Calculated properties

At the MACE-MPA-0+D3(BJ) (machine-learned potential) level, Ag2GaBO4 (space group #82) (-0.75% biaxial strain in the (001) plane) (remark: without LO-TO splitting) shows a top zone-centre optical mode of 843 cm-1.
At the MACE-MPA-0 (machine-learned potential) level, cadmium aluminum selenide (space group #66) (remark: without LO-TO splitting) shows a top zone-centre optical mode of 386 cm-1.
According to PET-OMAD-S (machine-learned potential), TaWGe (space group #129) (remark: without LO-TO splitting) has a top zone-centre optical mode of 250 cm-1.
At the PBEsol level, B2NP (space group #160) (+1.5% biaxial strain in the (0001) plane) (remark: without LO-TO splitting) shows a top zone-centre optical mode of 1077 cm-1.
According to r2SCAN, Ba6Te2S3Se (space group C2) (remark: without LO-TO splitting) has a top zone-centre optical mode of 200 cm-1.
According to HISS, ZrSnO4 (space group Cmmm) (at 4 GPa) (remark: without LO-TO splitting) has a top zone-centre optical mode of 827 cm-1.
According to r2SCAN, Ta8Cu (space group #139) (remark: without LO-TO splitting) has a top zone-centre optical mode of 169 cm-1.
According to AM05, Cu2ZnBr4 (space group #111) (remark: without LO-TO splitting) has a top zone-centre optical mode of 205 cm-1.
At the PBEsol level, CuAg2C3N3S3 (space group #8) (+3.6% biaxial strain in the (001) plane) (remark: without LO-TO splitting) shows a top zone-centre optical mode of 2162 cm-1.
At the PBEsol level, HfRu2B2 (space group #139) (at 8 GPa) (remark: without LO-TO splitting) shows a top zone-centre optical mode of 624 cm-1.
According to PBEsol, YCuIn5 (space group #123) (remark: without LO-TO splitting) has a top zone-centre optical mode of 174 cm-1.
According to HSE06, full-Heusler ScCo2Sn (+1.5% biaxial strain in the (001) plane) (remark: doubtful; without LO-TO splitting) has a top zone-centre optical mode of 259 cm-1.
According to r2SCAN, Ba2LuAsO6 (space group #225) (remark: without LO-TO splitting) has a top zone-centre optical mode of 733 cm-1.
According to PBEsol, Ba2La2O2S3 (space group #12) (remark: doubtful: it relaxed to a cell whose proportions differ from the given one's by over 8%; without LO-TO splitting) has a top zone-centre optical mode of 521 cm-1.
According to HSE06+D3, oxygen (space group #136) (at 4.5 GPa) (remark: without LO-TO splitting) has a top zone-centre optical mode of 1757 cm-1.
At the r2SCAN level, MgHfN2 (space group #166) (remark: without LO-TO splitting) shows a top zone-centre optical mode of 661 cm-1.